DFT results

Ti6PdAs2 [No. 189] / r²SCAN / nearest neighbours (Ti–Pd): 2.51 Å / nearest neighbours (Ti–As): 2.63 Å
MgRh2Pt8 [C2/m] / r²SCAN / nearest neighbours (Pt–Pt): 2.71 Å / nearest neighbours (Rh–Pt): 2.72 Å / nearest neighbours (Mg–Pt): 2.74 Å
BaPd3As2 [C2/m] / r²SCAN / nearest neighbours (Pd–As): 2.46 Å / nearest neighbours (Ba–As): 3.36 Å
MoZnAl2 [No. 139] / r²SCAN / nearest neighbours (Al–Al): 2.66 Å / nearest neighbours (Mo–Zn): 2.66 Å
La3BiN [No. 194] / r2SCAN+rVV10 / nearest neighbours (La–N): 2.52 Å / nearest neighbours (La–Bi): 3.57 Å
Ba5In2Bi6 [No. 55] / r2SCAN+rVV10 / nearest neighbours (In–Bi): 2.96 Å / nearest neighbours (Bi–Bi): 3.04 Å / nearest neighbours (Ba–Bi): 3.54 Å
Na4Bi3InTe8 [No. 166] / r2SCAN+rVV10 / nearest neighbours (In–Te): 3.03 Å / nearest neighbours (Bi–Te): 3.13 Å / nearest neighbours (Na–Te): 3.20 Å
RbCrP2Se3S4 [No. 5] / r2SCAN+rVV10 / nearest neighbours (P–S): 2.02 Å / nearest neighbours (P–Se): 2.17 Å / nearest neighbours (Cr–S): 2.41 Å / nearest neighbours (Rb–S): 3.45 Å
CuAu [C2/m] / r²SCAN / nearest neighbours (Cu–Cu): 2.56 Å / nearest neighbours (Cu–Au): 2.68 Å
Li2CaAl2Ge2 [No. 166] / r²SCAN / nearest neighbours (Al–Ge): 2.59 Å / nearest neighbours (Li–Li): 2.62 Å / nearest neighbours (Ca–Ge): 3.10 Å
Cr2Ti7O17 [No. 2] / r2SCAN+U / nearest neighbours (Ti–O): 1.87 Å / nearest neighbours (Cr–O): 1.93 Å
fassinaite (Pb2(CO3)(S2O3)) / r²SCAN / nearest neighbours (C–O): 1.28 Å / nearest neighbours (S–O): 1.47 Å / nearest neighbours (S–S): 2.03 Å / nearest neighbours (Pb–O): 2.42 Å